First-principles data

CuNi2TeO6 in R3, aluminum substitutional on copper (AlCu), sublattice concentration 1/4 by r2SCAN (remark: doubtful) → DOS spin polarization near E_F -96.53 %, total magnetic moment per cell 2 μ_B, largest local magnetic moment (spin contribution) 1.646 μ_B
TaGaOBr2Cl2 in P1 by HSE06 (remark: doubtful: it includes the strain energy of another functional's geometry) → enthalpy of mixing ΔH_mix from the C2 end members TaGaOCl4 and TaGaOBr4 0.607 meV atom⁻¹
SnTaNbO6 in Cm, neutral oxygen-site vacancy (VO) (site 4 of 6), 27 atoms per supercell, pure elements as reference by PBEsol → formation enthalpy 5.17 eV
A15 Ta3Sn by HSE06 → DOS within ~0.4 eV of E_F 0.778 states/eV per atom
TaPtCuZn in F-43m, (110) surface, 17.4 Å film by AM05 (remark: doubtful: it includes the strain energy of another functional's geometry) → surface energy 2.45 J m⁻²
W3MoGe2Si6 in C2/m by revTPSS → DOS within ~0.4 eV of E_F 0.144 states/eV per atom
Bi2SbGaTe6, S substituting for Te (site 5 of 6) in a sheet, 1 in 12 by HSE06 (remark: doubtful: the cells may differ in a second way, such as a distortion that only some of them made, so their differences needn't come from the stated change) → calculated largest gap near E_F 0.949 eV
Hf3S4Se2, vanadium substitutional on hafnium in a sheet, sublattice concentration 1/12 by HSE06 → calculated gap between the highest occupied and lowest unoccupied levels 1.140 eV, total magnetic moment per cell 1 μ_B, largest local magnetic moment (spin contribution) 1.055 μ_B
Mg4ScRh5 in P4/mmm, aluminum substitutional on magnesium (AlMg) (next to 5 Mg, 8 Rh and 1 Sc), sublattice concentration 1/16 by r2SCAN → substitution energy -1.52 eV
Ru2Al3 in I4/mmm, Ti substituting for Al (next to 6 Al and 8 Ru), 1 in 15 by rev-vdW-DF2 → DOS within ~0.4 eV of E_F 0.330 states/eV per atom
Ba2TiO4 in P21/c, Gd substituting for Ti, 1 in 4 by r2SCAN → calculated largest gap near E_F 3.212 eV, calculated gap between the highest occupied and lowest unoccupied levels 0.674 eV
TaWS2Se2 in R3m by HSE06+D3(BJ) (remark: doubtful: the average over energy may be far from the value at the Fermi level itself, and can even change the other way) → DOS within ~0.4 eV of E_F 0.295 states/eV per atom
ordered Hg0.5Zn0.5S0.75Te0.25 in Pm by HISS → calculated largest gap near E_F 0.691 eV, calculated gap between the highest occupied and lowest unoccupied levels 0.691 eV
Pd5Au6 in C2/m by r2SCAN+SOC → DOS within ~0.4 eV of E_F 0.716 states/eV per atom
(110) chalcopyrite LiAlTe2 surface, 15.7 Å thick film by r2SCAN → surface energy 0.39 J m⁻²
MoSi5C6 in P3m1, neutral Si vacancy (site 4 of 5), 48-atom cell by GFN1-xTB (tight binding) → DOS within ~0.4 eV of E_F 0.266 states/eV per atom
YCo4Sn6 in I-42m by PBEsol → DOS within ~0.4 eV of E_F 0.589 states/eV per atom
(100) SrCuSF surface in P4/nmm, 13.6 Å thick film by r2SCAN+D4 → E_vac − E_CBM 1.71 eV
(100) MgPtGa3 surface in I4mm, 5.7 Å thick film by HSE06 (remark: doubtful) → vacuum work function 3.94 eV
ordered Mg0.5Zn0.5Ag in Fm-3m, gallium substitutional on magnesium (GaMg), sublattice concentration 1/8 by r2SCAN+SOC → DOS within ~0.4 eV of E_F 0.251 states/eV per atom
AgNCO in P2_1/m by HSE12 → m_e* 1.53 m_e
Na4AgCl5 in C2/m, tellurium substitutional on chlorine (TeCl) (site 2 of 3), sublattice concentration 1/15 by optB88-vdW (remark: doubtful: it includes the strain energy of another functional's geometry) → substitution energy 4.18 eV
Ba4ZnAl in P4/mmm, neutral barium self-interstitial (Ba_i), calculated in a cell of 24 atoms by TM → DOS within ~0.4 eV of E_F 1.079 states/eV per atom
Ti3Co3Ni2Al2 in C2/m by GAM (remark: doubtful: it includes the strain energy of another functional's geometry) → E_f -0.38 eV per atom